Simulation summary

Task: estimate the revTPSS result for MoTi3Ge2 (space group P-3m1, #164) (remark: doubtful: it includes the strain energy of another functional's geometry).
Answer: formation energy -0.61 eV/atom

Q: What does r2SCAN give for GaRhHf (space group P-62m, #189)?
A: The formation energy is -0.88 eV/atom.

Q: What does BEEF-vdW give for SrAu2Ga2 (space group P4/nmm) (remark: doubtful: it includes the strain energy of another functional's geometry)?
A: The formation energy is -0.54 eV/atom.

Q: What does r2SCAN give for La2PdZnO6 (space group R-3)?
A: The formation energy is -2.47 eV/atom.

Task: estimate the r2SCAN result for MnFeCo2Pb2 (space group Pmc21) (remark: doubtful: it includes the strain energy of another functional's geometry).
Answer: formation energy 0.38 eV/atom

Q: What does HSE06 give for LaMn2Sn2 (space group I4/mmm)?
A: The formation energy is -0.49 eV/atom.

Q: What does PET-OMat-S (machine-learned potential) give for Ga2Se3 (space group P61)?
A: The formation energy is -0.58 eV/atom.
As measured, Ga2Se3 (phase not stated) has a formation enthalpy of -406 kJ/mol, or -0.841 eV/atom (298 K, emf cell).

Task: estimate the r2SCAN result for ZnCu2Ba2O2S2 (space group I4/mmm, #139).
Answer: formation energy -1.64 eV/atom

Q: What does SOGGA give for Zn2AuCuY4 (space group Pmm2, #25)?
A: The formation energy is -0.43 eV/atom.

Q: What does HSE06 give for Co7Ru (space group P-6m2, #187) (remark: doubtful: the run may have ended in a false, metastable or unconverged electronic or spin state)?
A: The formation energy is -0.05 eV/atom.

Q: What does LAK give for Ge2H6O2S (space group Cmcm, #63) (remark: doubtful: it includes the strain energy of another functional's geometry)?
A: The formation energy is -0.21 eV/atom.

Q: What does r2SCAN give for Pt2CoW (space group P4/mmm, #123) (remark: not the ground state; doubtful: it includes the strain energy of another functional's geometry)?
A: The formation energy is -0.01 eV/atom.

Q: What does HSE06 give for Os3W (space group Pmmn, #59)?
A: The formation energy is -0.03 eV/atom.

Task: estimate the MACE-MPA-0 (machine-learned potential) result for Co5CuMo2 (space group Amm2, #38).
Answer: formation energy 0.03 eV/atom

Q: What does PBEsol give for NbAg3 (space group P4/nmm)?
A: The formation energy is 0.05 eV/atom.

Q: What does BEEF-vdW give for WTaC2 (space group Imm2, #44)?
A: The formation energy is -0.18 eV/atom.